First-principles data

At the PBEsol level, the band of the antisymmetric Hf-Cl stretch of Cl bonded to Hf (one mode per cell) at the reacting site after the step Y-O-H* + HfCl4 → Y-O-HfCl3* + HCl (earlier: YCp3 binds at O-H and loses Cp as CpH, then H2O replaces the grafted group's Cp with OH, releasing CpH (twice)) on α-cristobalite SiO₂(101) slab bearing 4.9 single silanols (≡Si-OH) per square nanometer of surface (lateral cell size 1.6 nm²) (remark: not checked against measurements; another conformer than in r2SCAN+rVV10; one OH had gained or lost an atom beforehand, which the equation doesn't show; the product may have lower forms; less sure, as it couples to atoms that were held) shows an IIR per cell (E ⊥ surface) of 4.2 km/mol.